GGA-PBE run on TlGaSeTe in C2 finished: average first-shell bond length around the Tl site = 3.572 angstrom
GGA-PBEsol run on Tl3Cu5O4 in Cm finished: average first-shell bond length around the Tl site = 2.499 angstrom